Simulation summary

O vacancy near the interface of m-HfO$_2$(001) on a-SiO$_2$, 6.0 Å into the amorphous SiO2 from interface 1, total charge 0, reaction: Si-Si + a free H atom → Si• + H-Si, or a bridge of H; r2SCAN (remark: one path at one site in one model; not checked against measurements); energy of the initial state relative to the neutral site alone and a free H atom: -0.06 eV; energy of the transition state relative to the neutral site alone and a free H atom: -0.02 eV; energy of the final state relative to the neutral site alone and a free H atom: -0.77 eV
an O vacancy near the interface of amorphous SiO2 on amorphous InGaZnO4, 5.9 Å into the amorphous SiO2 from interface 2, total charge 0, reaction: Si-Si + a free H atom → Si• + H-Si, or a bridge of H; HSE06 (remark: one path at one site in one model; not checked against measurements); energy of the initial state relative to the neutral site alone and a free H atom: 0.04 eV; energy of the transition state relative to the neutral site alone and a free H atom: 0.10 eV